bilayer of H-WSeTe (Se-W-Te from the bottom) in AbA BcB stacking, sites labeled bottom to top, uppercase for anions and lowercase for cations / rev-vdW-DF2 (remark: not checked against measurements; sensitive to the choice of valence shells) / d<sub>int</sub> (distance between the layers' facing atomic planes): 3.287 Å